Task: estimate the GGA-PBEsol result for Sb substituting for Ge (site 1 of 3) in C3Ge3Si5Sn (No. 1) (1 in 6).
Answer: DOS within ~0.4 eV of E_F 0.144 states/eV per atom

Q: What does r2SCAN+rVV10 give for a neutral native Te interstitial in NbS2Te2W (No. 187) (24-atom cell)?
A: The DOS within ~0.4 eV of E_F is 0.391 states/eV per atom.

Q: What does r²SCAN give for Ni3Cu3Sn2 (Pmm2)?
A: The DOS within ~0.4 eV of E_F is 0.500 states/eV per atom.

Q: What does WC give for Pb substituting for Ti (site 2 of 2) in HfTiN2 (P2/m) (1 in 6)?
A: The DOS within ~0.4 eV of E_F is 0.375 states/eV per atom.

Task: estimate the r²SCAN result for LiNbO3-type FeInO3 (No. 161) (remark: not the ground state).
Answer: DOS within ~0.4 eV of E_F 0.025 states/eV per atom, spin polarization near the Fermi level -53.42 % and max. atomic spin moment m_s 4.143 Bohr magnetons

Task: estimate the GGA-PBEsol result for Ta2C (I4/mcm).
Answer: DOS within ~0.4 eV of E_F 0.451 states/eV per atom

Q: What does PBEsol+U give for NbO4Ru (No. 22) (remark: doubtful)?
A: The DOS within ~0.4 eV of E_F is 0.486 states/eV per atom and the spin polarization near the Fermi level is -10.02 %.

Task: estimate the GGA-PBEsol result for Ru substituting for Mn in orthorhombic Al6Mn (1 in 4).
Answer: DOS within ~0.4 eV of E_F 0.303 states/eV per atom

Task: estimate the GGA-PBEsol result for F substituting for N (site 2 of 4) in Ti8N5 (P-4m2) (1 in 10).
Answer: DOS within ~0.4 eV of E_F 0.607 states/eV per atom

Task: estimate the LDA result for a neutral Ti vacancy in FeB-type TiSi (Pnma) (32-atom cell).
Answer: DOS within ~0.4 eV of E_F 0.503 states/eV per atom

Q: What does RPBE give for Ga substituting for B in B2Mo3 (No. 127) (1 in 12)?
A: The DOS within ~0.4 eV of E_F is 0.546 states/eV per atom.

Q: What does LDA give for S substituting for N in Nb2CN (Imm2) (25% S)?
A: The DOS within ~0.4 eV of E_F is 0.460 states/eV per atom.

Task: estimate the r2SCAN+D3(BJ) result for P substituting for S (next to 1 Mo and 2 W) in WMo2ReS8 (Pmm2) (12.5% P).
Answer: DOS within ~0.4 eV of E_F 0.367 states/eV per atom

Q: What does GGA-PBEsol give for F substituting for O in rutile VO2 (P42/mnm) (12.5% F)?
A: The DOS within ~0.4 eV of E_F is 0.482 states/eV per atom, the spin polarization near the Fermi level is 75.84 %, the total spin magnetic moment of the cell is 4.999 Bohr magnetons and the max. atomic spin moment m_s is 1.028 Bohr magnetons.

Task: estimate the GGA-PBEsol result for a neutral Cd vacancy in PdCd3 (Pm-3m) (32-atom cell).
Answer: DOS within ~0.4 eV of E_F 0.334 states/eV per atom

Task: estimate the GGA-PBEsol result for a neutral Te vacancy in Te2Zr (No. 164) (27-atom cell).
Answer: DOS within ~0.4 eV of E_F 0.423 states/eV per atom